{"compound": "K₂SnN₆H₁₂ (112̄0)", "space_group": "R3̄", "system": "terminated by H over H, H, N, H, H, 2 N and H, from the bulk band edges", "method": "r2SCAN", "EA [eV]": 1.82}
{"compound": "Pd(NO3)2", "space_group": "P21/c", "system": "(10-1) surface, ending in half a plane of O over N, O, half a plane of O, half a plane of O, Pd, N, O, half a plane of O and 2 O, from the bulk band edges", "method": "r2SCAN+rVV10", "EA [eV]": 5.26}
{"compound": "calcium magnesium tungstate (Ca₂MgWO₆)", "space_group": "P2₁/c", "system": "(001) slab, terminated by half a plane of Ca₂O₂ over 2 O, from the bulk band edges", "method": "r2SCAN", "EA [eV]": 1.15}
{"compound": "pyrite-type ZnSe2", "space_group": "Pa-3", "system": "(110) surface, ending in Se over Zn2Se2, from the bulk band edges", "method": "HSE06", "EA [eV]": 3.85}
{"compound": "huntite-type YSc₃B₄O₁₂ (011̄2)", "system": "terminated by half a plane of O over YBO (out of YScB₂O₂), half a plane of O and O, from the bulk band edges", "method": "HSE06", "EA [eV]": 1.31}
{"compound": "scheelite-type lutetium vanadate (001)", "system": "terminated by 2 O over LuV, from the bulk band edges", "method": "r2SCAN", "EA [eV]": 4.79}
{"compound": "Ti₂Sr₂As₂OF₂ (103)", "space_group": "I4/mmm", "system": "terminated by TiO over As, from the bulk band edges", "method": "r2SCAN", "EA [eV]": 2.81}
{"compound": "BaSeO4", "space_group": "Pnma", "system": "(100) surface, ending in O over Ba, from the bulk band edges", "method": "r2SCAN", "EA [eV]": 1.37}
{"compound": "Sn₂Ba₃P₄ (100)", "space_group": "P2₁/c", "system": "terminated by Ba (out of BaSn) over half a plane of P, half a plane of P, Sn, 2 Ba, Sn (out of BaSn) and P, from the bulk band edges", "method": "r2SCAN+rVV10", "remark": "The ionisation energy lies outside the usual range, so it may be wrong", "EA [eV]": 0.59}
{"compound": "tin(II) oxide carbodiimide (Sn₂O(CN₂))", "space_group": "Pccn", "system": "(100) slab, terminated by half a plane of N over half a plane of C, Sn, half a plane of N and O, from the bulk band edges", "method": "r2SCAN", "EA [eV]": 3.58}
{"compound": "CaBa₂Te₃ (101̄1)", "space_group": "P3̄m1", "system": "terminated by half a plane of Te over Ba, Te and Ca, from the bulk band edges", "method": "HSE06", "EA [eV]": 2.85}
{"compound": "ZrHf₇O₁₆ (112)", "space_group": "I4̄m2", "system": "terminated by half a plane of O over half a plane of Hf, half a plane of O and 4 O, from the bulk band edges", "method": "HSE06", "EA [eV]": 1.22}